First-principles data

Crystal & Space group & System & Method & Average volume per atom [Å³/atom] \\
\hline
AlAuTeO$_6$ & P2/m & spin polarization neglected & r2SCAN & 12.8 \\
Hf3Mn2GaN & Fd-3m & - & PBEsol & 14.3 \\
Ni$_2$Ba$_2$O$_5$ & R-3m & - & r2SCAN+U & 16.0 \\
Mo$_3$SiC$_2$ & P-6m2 & spin polarization neglected & r2SCAN & 11.8 \\